diamond cubic Si (Fd-3m), Zn on Si's site next to interstitial Fe, charge -1, spin 3/2, about C3v symmetry, nucleus: Zn with 4 Si at 2.29 to 2.42 Å and 1 Fe at 2.46 Å, part of the defect, 2.46 Å from the atom with the most spin by DFT-HSE06 (remark: the isotropic part lacks core polarization) => a_iso(⁶⁷Zn) -3.44 MHz, b(⁶⁷Zn) (hyperfine convention A∥ = a + 2b) -0.43 MHz
methylated amorphous SiO2 (a model of SiOCH), with 2.8 Si-CH3 and 1.4 OH per nm², inhibitor layer of (dimethylamino)trimethylsilane (bound by SiMe3(NMe2) + H* → SiC3H9* + C2H7N), 1.45 nm² cell by ωB97M-V//r²SCAN+rVV10 (remark: r2SCAN+rVV10 missed its lab check on layers' densities and losses; another form might fill its gaps; one patch of a glass that a learned potential made; the slab may have a lower form) => number of molecules per unit area at saturation (until sites run out or further molecules gain over 0.5 eV less than the first) 0.7 molecules per nm²
bare Mo(110), reaction [C4H9S]* + GaCl3 → Cl* + [C4H9S]GaCl2* at a full inhibitor layer of butanethiol (bound by BuSH → C4H9S* + ½ H2; 5.9 per nm²), 1.54 nm² cell by optB88-vdW//r²SCAN+rVV10 (remark: not checked against measurements; the top may be a constrained point on the way into the layer) => transition-state energy relative to the separated reactants 1.29 eV
free-standing Hf₀.₅Zr₀.₅O₂ slab (parent phase: tetragonal P42/nmc, orientation: (110), cation layers: 6), indexed on a 3.6 × 3.6 × 5.2 Å cell, Hf and Zr in alternate planes, with 1 × (3 O replaced by 2 N) on each face per 26 Å² cell by HSE06 on r²SCAN+rVV10 geometries (remark: not checked against measurements) => ΔE_bulk of the parent phase relative to the m-phase (P21/c) 124.8 meV per cation